Computed values

## Ca2 Ge2 Pt1 (C2/m, #12)
r2SCAN meta-GGA results
elastic constant (C11): 115 GPa
elastic constant (C12): 41.4 GPa
elastic constant (C13): 42.9 GPa
elastic constant (C22): 148 GPa
elastic constant (C23): 47.7 GPa
elastic constant (C33): 127 GPa

## Ba1 Br8 Co2 K1 (P-1, #2)
HSE06 hybrid DFT results
calculated least direct gap: 0.52 eV

## Ni13Ga5 (C2/m)
r2SCAN meta-GGA results
mean Bader basin volume (Ni): 11.2 Å³
mean Bader basin volume (Ga): 11.2 Å³

## Cu3 Pt1 Sr2 (Pmm2, #25)
r2SCAN meta-GGA results
elastic constant (C11): 74.4 GPa
elastic constant (C12): 37.8 GPa
elastic constant (C13): 38.1 GPa
elastic constant (C22): 111 GPa
elastic constant (C23): 57.7 GPa
elastic constant (C33): 111 GPa

## Ir1 Np1 O6 Sr1 (P-31c, #163), Np-237 Moessbauer spectrometry
r2SCAN meta-GGA results
isomer shift against NpAl2 (Np): -55 mm/s

## Cu1 N1 Sr1 (C2/c, #15)
r2SCAN meta-GGA results
energy above hull: 0.0 meV/atom
cohesive energy: 4.04 eV/atom
density: 5.08 g/cm³

## Nb2 O9 Sr4 (P6₃/m, #176)
r2SCAN meta-GGA results
electron density of states mass: 2.7 m_e
effective density of conduction states at 300 K: 1.1e+20 per cm³
distance to the next conduction band: 0.00 eV
hole mass: 5.3 m_e
hole density of states mass: 11 m_e
effective density of valence states at 300 K: 9.1e+20 per cm³

## K2 S6 Sb2 Ti1 (C2/m, #12)
r2SCAN+rVV10 results
nearest neighbours (Ti–S): 2.46 Å
nearest neighbours (Sb–S): 2.69 Å
nearest neighbours (K–S): 3.13 Å

## RhCuZnGa (F-43m)
r2SCAN meta-GGA results
states at the Fermi level: 0.39 per eV per atom

## As2 Au2 Ba1 (P2₁/m, #11)
HSE06 hybrid DFT results
calculated band gap with spin-orbit coupling: 0.00 eV

## Be2 Cl8 K1 Sc1 (R-3, #148)
r2SCAN+rVV10 results
distance to the next valence band: 0.19 eV

## Cu1 Si1 Sr2 (Amm2, #38)
r2SCAN meta-GGA results
field gradient Vzz (Cu): -7.03 ×10²¹ V/m²
field gradient's asymmetry (Cu): 0.09
quadrupole coupling size (Cu): 37.4 MHz
highest NQR line (Cu): 18.7 MHz
field gradient Vzz (Si): 2.49 ×10²¹ V/m²
field gradient's asymmetry (Si): 0.27

## KLi2PbF8 (P-1)
r2SCAN shifted to the HSE06 gap results
refractive index at 589 nm (at 25° from b): 1.43
refractive index at 589 nm (at 33° from c): 1.45
refractive index at 589 nm (at 36° from a): 1.58

## Br6 Tl2 Zr1 (R-3, #148)
r2SCAN+rVV10 results
electron mass (in the ab plane): 2.1 m_e
electron mass (along c): 1.7 m_e

## Cs2 F7 Tl1 Zn2 (I4/mmm, #139)
r2SCAN meta-GGA results
electron density of states mass: 0.58 m_e
effective density of conduction states at 300 K: 1.1e+19 per cm³
distance to the next conduction band: 0.53 eV
hole mass: 2.5 m_e
hole density of states mass: 5.4 m_e
effective density of valence states at 300 K: 3.2e+20 per cm³

## Cs2BaIn2I6 (C2/m)
r2SCAN+rVV10 results
energy above hull: 110 meV/atom
cohesive energy: 2.93 eV/atom
density: 4.08 g/cm³
formation energy with spin-orbit coupling: -1.299 eV/atom